First-principles data

| Crystal | Space group | Case | Functional | Remark | Result | expt. |
|---|---|---|---|---|---|---|
| Tl$_3$ZnAsSe$_4$ | P1 | (001) biaxial strain, ε = +0.5% | PBEsol | doubtful: the gap is so narrow that the bands may be crossed or inverted | calculated smallest direct gap 0.133 eV | - |
| GeP$_2$O$_6$F$_2$ | P$\bar{3}$ | keeping the SnP$_2$O$_6$F$_2$ lattice | PBEsol+D3 | - | calculated smallest direct gap 4.833 eV | - |
| Mg2SnCdSe4 | C2/m | - | HSE06 | - | calculated smallest direct gap 2.153 eV | - |
| monoclinic C7H4BrNS | P21 | at 1.5 GPa | evGW0@r2SCAN | - | calculated smallest direct gap 4.525 eV | - |
| NaSbO$_3$ | Cmcm | ε = +2% along [010], all other strain components zero | HSE06@PBE | - | calculated smallest direct gap 2.271 eV | unstrained NaSbO3 (ilmenite, R-3): band gap = 3.6 eV |
| In2Al2PAs3 | Cmm2 | +1.5% biaxial strain in the (001) plane | HSE03 | - | calculated smallest direct gap 1.488 eV | - |
| scandium copper gallium oxide Sc$_2$CuGaO$_5$ | P3m1 | - | TPSSh | doubtful: the run may have ended in a false, metastable or unconverged electronic or spin state | calculated smallest direct gap 0.273 eV | - |
| POCl$_3$ | Pmn2$_1$ | at 4.5 GPa | GW (G₀W₀@HSE06) | - | calculated smallest direct gap 8.304 eV; median energy of the optical transitions 14.10 eV | - |
| C$_{22}$H$_{10}$Cl$_4$N$_2$ | P$\bar{1}$ | - | HSE06+D3(BJ) | - | calculated smallest direct gap 2.096 eV | - |
| C$_5$H$_{12}$Se$_4$ | I$\bar{4}$ | - | SCAN | - | calculated smallest direct gap 3.904 eV | - |
| AgGaP2Se6 | P-31c | +1% biaxial strain in the (0001) plane, other dimensions held | SG4 | - | calculated smallest direct gap 0.643 eV | unstrained AgGaP2Se6 (α, orthorhombic, Pbca): band gap = 2.6 eV |
| CS$_2$ | R$\bar{3}$c | - | HSE06+D3(BJ) | - | calculated smallest direct gap 3.913 eV | - |